K3Tl2AgCl6 (C2/m, monoclinic) was studied in r²SCAN+rVV10, where its average partial charge on potassium by Bader partitioning equals 0.85 e, its average partial charge on thallium by Bader partitioning equals 0.71 e, its average partial charge on silver by Bader partitioning equals 0.62 e and its average partial charge on chlorine by Bader partitioning equals -0.77 e.
Within DFT (r2SCAN), Sr2Zn3GaSn4 (P-4m2) is found to have an average imaginary part of the interband relative permittivity (800–2500 nm) of 17.